[DFT (PBEsol)] Sn [Fm-3m]: C44 = 19.30 GPa
[DFT (PBE)] CaF2-type cobalt disilicide: C44 = 83.35 GPa; vs observed: C44 = 84 GPa (single crystal, 298 K, ultrasonic)